Within RPBE ΔSCF on r2SCAN+rVV10 geometries, a surface Mo atom (bonded to 10 Mo, and to O of the adsorbate; 0.1 Å above the adsorbate-free surface's top heavy atom; one of 2 alike) beside intact adsorbed acetylacetone (enol) on bare Mo(110) (coverage 0.89 per nm²) (remark: its lab check passed, but had no case like this) is found to have a Mo 3d5/2 core-electron binding energy (CEBE) from EF on a scale anchored to one measured line of 227.88 eV and a binding energy offset of the molybdenum 3d5/2 photoemission peak from the substrate's own peak of -0.02 eV.